First-principles data

With r2SCAN+rVV10, we obtain for C8H12N2O6 (P2_1, #4) a Bader partial charge averaged over C sites of 0.84 e, a Bader partial charge averaged over H sites of 0.29 e, a Bader partial charge averaged over O sites of -1.24 e and a Bader partial charge averaged over N sites of -1.35 e.
With r2SCAN+rVV10, we obtain for La6Ge2SbSe3 (C2/m, #12) a Bader partial charge averaged over La sites of 1.60 e, a Bader partial charge averaged over Ge sites of -1.87 e, a Bader partial charge averaged over Sb sites of -1.62 e and a Bader partial charge averaged over Se sites of -1.40 e.
Calculations on SrPdAg4 (P-6m2) with DFT (r2SCAN) yield a Bader partial charge averaged over Sr sites of 1.43 e, a Bader partial charge averaged over Pd sites of -0.56 e and a Bader partial charge averaged over Ag sites of -0.22 e.
With r2SCAN+U, we obtain for Li6Co2O7 (P-1, #2) a Bader partial charge averaged over Li sites of 0.89 e, a Bader partial charge averaged over Co sites of 1.66 e and a Bader partial charge averaged over O sites of -1.24 e.
Calculations on CdGaCrO4 (Imma, #74) with r2SCAN+U yield a Bader partial charge averaged over Cd sites of 1.28 e, a Bader partial charge averaged over Ga sites of 1.98 e, a Bader partial charge averaged over Cr sites of 1.86 e and a Bader partial charge averaged over O sites of -1.28 e.
Calculations on Cs2SrBr4 (Cmce, #64) with r2SCAN+rVV10 yield a Bader partial charge averaged over Cs sites of 0.86 e, a Bader partial charge averaged over Sr sites of 1.57 e and a Bader partial charge averaged over Br sites of -0.82 e.
Calculations on NiAuGa (C2/m, #12) with DFT (r2SCAN) yield a Bader partial charge averaged over Ni sites of -0.06 e, a Bader partial charge averaged over Au sites of -0.50 e and a Bader partial charge averaged over Ga sites of 0.55 e.
With DFT (r2SCAN), we obtain for Nb3C2 (P-3m1, #164) a Bader partial charge averaged over Nb sites of 1.24 e and a Bader partial charge averaged over C sites of -1.86 e.
Calculations on TaCr3Ga2C2 (P3m1, #156) with DFT (r2SCAN) yield a Bader partial charge averaged over Ta sites of 1.23 e, a Bader partial charge averaged over Cr sites of 1.05 e, a Bader partial charge averaged over Ga sites of -0.50 e and a Bader partial charge averaged over C sites of -1.68 e.
Calculations on Ni3ZnGa3 (R-3m, #166) with DFT (r2SCAN) yield a Bader partial charge averaged over Ni sites of -0.36 e, a Bader partial charge averaged over Zn sites of 0.27 e and a Bader partial charge averaged over Ga sites of 0.27 e.
Calculations on Sc4P3 (R-3m, #166) with DFT (r2SCAN) yield a Bader partial charge averaged over Sc sites of 1.41 e and a Bader partial charge averaged over P sites of -1.87 e.
With DFT (r2SCAN), we obtain for SrAuZn (P-6m2) a Bader partial charge averaged over Sr sites of 1.41 e, a Bader partial charge averaged over Au sites of -1.28 e and a Bader partial charge averaged over Zn sites of -0.13 e.
With DFT (r2SCAN), we obtain for Cs2LiNp3O12 (R-3m, #166) a Bader partial charge averaged over Cs sites of 0.92 e, a Bader partial charge averaged over Li sites of 0.92 e, a Bader partial charge averaged over Np sites of 2.97 e and a Bader partial charge averaged over O sites of -0.97 e.
Calculations on Rh5ZnGa4 (P4/mmm) with DFT (r2SCAN) yield a Bader partial charge averaged over Rh sites of -0.64 e, a Bader partial charge averaged over Zn sites of 0.48 e and a Bader partial charge averaged over Ga sites of 0.69 e.
Calculations on Pr2CBr (P6_3/mmc, #194) with DFT (r2SCAN) yield a Bader partial charge averaged over Pr sites of 1.49 e, a Bader partial charge averaged over C sites of -2.13 e and a Bader partial charge averaged over Br sites of -0.85 e.
With DFT (r2SCAN), we obtain for D03 PrMg3 a Bader partial charge averaged over Pr sites of 0.52 e and a Bader partial charge averaged over Mg sites of -0.17 e.